DFT results

GGA-PBEsol gives the Ga_Cd defect (site 4 of 4) in CdO2Zn (No. 8) (1 out of 8) a theoretical energy separation between the highest filled and lowest empty states of 0.000 eV. GGA-PBEsol predicts that the neutral V_I defect in Br4I2Rb2Te (No. 87) (36 atoms/cell) has a theoretical energy separation between the highest filled and lowest empty states of 0.380 eV. r²SCAN gives a neutral Te vacancy (site 3 of 8) in Mo2RuTe4 (P1) (28-atom cell) a theoretical energy separation between the highest filled and lowest empty states of 0.186 eV. HSE06+D3(BJ) predicts that the neutral V_S defect (site 2 of 6) in MoS6Te2W3 (No. 156) (36 atoms/cell) has a theoretical energy separation between the highest filled and lowest empty states of 0.046 eV. rVV10 gives the Nb_Hf defect (next to 4 Se and 2 Te) in Hf3Se5Te3Zr (No. 1) (1 out of 6) (remark: doubtful: the moment doesn't fit the electron count, so bands are partly filled on this k-mesh) a theoretical energy separation between the highest filled and lowest empty states of 0.000 eV. WC predicts that the neutral V_Ge defect (site 4 of 4) in Ge2Si (No. 5) (24 atoms/cell) has a theoretical energy separation between the highest filled and lowest empty states of 0.000 eV. HSE gives Sn substituting for As in GaAl3P2As2 (Amm2) (1 in 8) a theoretical energy separation between the highest filled and lowest empty states of 0.000 eV. HISS gives Li substituting for Si (site 5 of 5) in SiC (P3m1) (1 in 35) a theoretical energy separation between the highest filled and lowest empty states of 1.315 eV, a net spin magnetization integrated over the cell of 3 μB and a maximum spin magnetic moment on a single atom of 0.419 μB. GGA-PBEsol predicts that the Si_P defect (next to 1 B) in B3Ga2P5 (No. 44) (1 out of 15) has a theoretical energy separation between the highest filled and lowest empty states of 0.000 eV. DD-r2SCANH predicts that the Ti_Sc defect in RhScZn4 (No. 216) (1 out of 4) has a theoretical energy separation between the highest filled and lowest empty states of 0.000 eV, a net spin magnetization integrated over the cell of 1.001 μB and a maximum spin magnetic moment on a single atom of 0.910 μB. HSE predicts that the La_Ba defect (site 2 of 2) in Ba2SiTe4 (No. 11) (1 out of 8) has a theoretical energy separation between the highest filled and lowest empty states of 0.000 eV. DFT-LDA gives the Pt_Ge defect in stannite-type Cu2GeS4Zn (1 out of 4) a theoretical energy separation between the highest filled and lowest empty states of 0.000 eV. mBEEF predicts that Cd substituting for In in In2SnTe (I-42d) (1 in 16) (remark: doubtful: the moment doesn't fit the electron count, so bands are partly filled on this k-mesh) has a theoretical energy separation between the highest filled and lowest empty states of 0.000 eV. r²SCAN predicts that the Nb_Mo defect (site 1 of 3) in Mo2STe3 (No. 187) (1 out of 12) has a theoretical energy separation between the highest filled and lowest empty states of 0.000 eV. rVV10 gives GaInSSe (No. 160) a theoretical energy separation between the highest filled and lowest empty states of 0.162 eV. HSE predicts that the neutral Cu_i defect in O4VZr (No. 13) (24 atoms/cell) has a theoretical energy separation between the highest filled and lowest empty states of 1.500 eV, a net spin magnetization integrated over the cell of 5 μB and a maximum spin magnetic moment on a single atom of 1.788 μB.